1. rhombohedral BaCoF6 (R-3m): GGA-PBEsol (remark: doubtful) ΔH_f -2.58 eV/atom
2. (100)-oriented orthorhombic Fe3Ir surface (Pmmn), 4.0 Å film: MS-PBEl net magnetization 2.31 μB/atom
3. trigonal Zr2N2Te (P-3m1): mBEEF electronic DOS in a window of about ±0.4 eV centered on the Fermi energy 0.104 states/eV per atom
4. CuSe2, (10-10) film, about 10 Å thick, with S for the outermost Se: N12 electronic DOS in a window of about ±0.2 eV centered on the Fermi energy 0.492 states/eV per atom
5. (010)-oriented orthorhombic Cs2PdTe2 surface (Immm), 16.4 Å film: r²SCAN surface energy σ 0.34 J/m²
6. (110)-oriented tetragonal FeCo2Pt5Ni2 surface (P4/mmm), 7.6 Å film: GGA-PBEsol theoretical VBM–CBM gap 0.00 eV
7. monoclinic KGaH (C2/m), Ba_K, 1 in 24: r²SCAN lattice parameter along the a axis 8.120 Å, b 4.702 Å, unit-cell parameter c 7.344 Å, doped-site bond distance d_avg, averaged over the 4 nearest neighbours 2.747 Å, change in cell volume per atom 0.512 %
8. Ti2Pt9Ge (P4/mmm), Au substituting for Pt (site 1 of 4), 1 in 18: r²SCAN electronic DOS in a window of about ±0.4 eV centered on the Fermi energy 0.542 states/eV per atom
9. Mn2Ga2AlIn (Amm2): AM05 (remark: doubtful: it includes the strain energy of another functional's geometry) ΔE_mix vs. Amm2 MnGaAl and Amm2 MnGaIn 18.08 meV/atom
10. rhombohedral Ti5Ga2N3 (R-3m): LDA (remark: doubtful: it includes the strain energy of another functional's geometry) ΔH_f -1.60 eV/atom
11. monoclinic InAl7P4As4 (Pm), neutral As_i, 32-atom cell, from the pure elements: SevenNet-l3i5 (machine-learned potential) formation enthalpy 2.50 eV
12. (001)-oriented tetragonal Au2Al surface (I41/amd), 22.8 Å film: v2-sregTM theoretical VBM–CBM gap 0.00 eV; vs experiment: bulk Au2Al (phase not stated): band gap = 0 eV (metallic, no gap)
13. (11-20)-oriented rhombohedral SrCaNI surface (R-3m), 9.6 Å film: HSE average nearest-neighbor distance ⟨d_NN⟩ 2.606 Å, slab thickness d between the centres of the outermost atoms 9.258 Å, shortest nearest-neighbor distance 2.241 Å
14. CaZnSn (Pnma), (001) surface, 11.9 Å film: r2SCAN+SOC (remark: doubtful: it includes the strain energy of another functional's geometry) surface energy σ 0.90 J/m²
15. Ge2Si7C (R3m): r²SCAN ΔH_f 0.21 eV/atom
16. Ir2In3, thin (0001)-oriented layer, about 11 Å thick, with Cd for the outermost In: optB88-vdW electronic DOS in a window of about ±0.2 eV centered on the Fermi energy 0.456 states/eV per atom
17. orthorhombic Ga3AlP3Sb (Amm2), neutral Sb_Al, 32-atom cell: r²SCAN mean radial displacement of the defect's first coordination shell (positive outward) 0.220 Å, largest host-atom relaxation distance 0.340 Å
18. Ca4Bi2O (I4/mmm), Ge substituting for Bi, 1 in 10: HSE (remark: doubtful: it includes the strain energy of another functional's geometry) energy of substitution 1.90 eV
19. (101)-oriented tetragonal Co2ZnAl3 surface (P4/mmm), 5.5 Å film: PBEsol+SOC net magnetization 0.12 μB/atom
20. rhombohedral Fe6MnCo2 (R-3): PBEsol+SOC net magnetization 2.13 μB/atom
21. beta-gallium oxide (C2/m), Ni_Ga (6-fold site), 12.5% Ni: GGA-PBEsol (remark: doubtful) theoretical largest gap near E_F 0.302 eV; vs experiment: undoped Ga2O3 (β, C2/m): band gap = 4.8 eV (298 K)
22. tetragonal Pd6NiCu (P4/mmm), Fe_Ni, 1 in 4: r2SCAN+rVV10 (remark: doubtful: it includes the strain energy of another functional's geometry) energy of substitution -0.83 eV
23. tetragonal RbZn4As3 (P4/mmm), neutral V_Rb, 32-atom cell, from the pure elements: WC (remark: doubtful: it includes the strain energy of another functional's geometry) formation enthalpy 2.43 eV
24. tetragonal zinc aluminum selenide (P-42m), neutral Al_i, 56-atom cell, from the pure elements: r2SCAN+D4 (remark: doubtful: it includes the strain energy of another functional's geometry) formation enthalpy 3.42 eV